crystal; symmetry; case; method; lowest optical phonon at the zone centre (negative if imaginary) [cm⁻¹]
tetragonal BaCuAlSi2; I-4m2, No. 119; uniaxially strained by -0.8% along [001]; DFT-LDA; 38.17